Simulation summary

- low-quartz SiO₂ (0001) surface covered with geminal silanols at 9.7 OH groups per nm², etch step (*O)SiF3 + SF4(g) → *OSF3 + SiF4(g) (SF4 breaking the last Si-O back bond; once the site has reacted with 1 HF), cell area 1.44 nm²: RPBE//r2SCAN+rVV10 (remark: r2SCAN+rVV10 missed its lab check on barriers; the saddle may be that of another motion) E(TS) − E(adsorbed reactants) 1.78 eV, TS energy relative to isolated reactants 2.03 eV, backward barrier from the surface-bound products 1.19 eV, effective activation energy E_a,eff (largest rise from any state to any subsequent state, desorption included) 2.03 eV